Computed values

- interstitial H in amorphous In-Zn oxide (In:Zn = 5:1), 174-atom sample no. 1, Fermi level at the conduction band minimum, against ½H2: HSE06 (remark: a learned potential made the glass; not checked against measurements; includes a lasting rearrangement of the glass) formation energy of a hydroxyl with two nearby trapped electrons at the most stable site in charge state -1 0.12 eV
- thermal ALD, film: Mo3Si, starting surface: Mo3Si(110), Si-terminated, pulse sequence: MoF5, SiHCl3, H2, doses: 10 Pa for 2 s then 100 Pa for 10 s then 100 Pa for 10 s, with 5 s purges: a mean-field microkinetic model on RPBE//rev-vdW-DF2 (worse than guessing on published processes) (remark: this model missed its lab check; growth from the precursor alone may be false; some by-products' volatility is assumed; saturation is unsure, as dense layers rebuild the surface; no growth of Mo3Si; that may be false, as this functional puts deposition too far uphill) net Mo GPC at 200 °C 0.00 atoms/nm², net Si GPC at 200 °C 0.00 atoms/nm²
- dissociative ionization of gaseous RhO(OH)2 into Rh(OH)2 + O⁺ + 2 e⁻ by electron impact: PBE0-D3(BJ)//ωB97X-D3(BJ) (remark: not checked against measurements) thermochemical onset at 0 K 17.60 eV
- the gas-phase dissociation ZrCl4(SMe2)⁻ → ZrCl3(SMe2) + Cl⁻: ωB97M-V//ωB97X-D3(BJ) (remark: not checked against measurements) E_diss at 0 K 2.57 eV
- reaction Sc(CH3NCH2)(N(CH3)2)2* → Sc(N(CH3)2)2* + CH3NCH2* on Al/Sc-terminated Al3Sc(111): harmonic transition-state theory on RPBE//rev-vdW-DF2 log10 of the forward rate coefficient in s⁻¹ at 200 °C 10.4, log10 of the forward rate coefficient in s⁻¹ at 300 °C 10.9, log10 of the forward rate coefficient in s⁻¹ at 400 °C 11.2, 300 °C reverse rate constant per site at unit coverages, log10(k/s⁻¹) 10.1
- Al5W in No. 182, antisite Al on the W sublattice: r²SCAN relaxation volume in a 216-site supercell 6.3 Å3, d_min(defect–Al) 2.77 Å
- SiH4 adsorbed on bare Cu(111), coverage 1.14 per nm², intact: RPA@PBEsol//r2SCAN+rVV10 (remark: not checked against measurements; the RPA's k-mesh may be too coarse) adsorption energy, defined as E(adsorbate/surface) − E(surface) − E(free adsorbate) 0.02 eV
- hydroxylated (001) face of monoclinic-phase HfO2 with bridge-bonded OH at an areal density of 7.6 nm⁻², band of the antisymmetric C-H stretch of CH3 bonded to Si (6 modes per cell) at the reacting site after the step O-H* + SiMe3(NMe2) → O-SiMe3* + HNMe2, simulation cell of 1.1 nm²: PBEsol (remark: such values missed their lab check in r2SCAN+rVV10; the product may have lower forms) intensity-weighted mean harmonic frequency 3031 cm⁻¹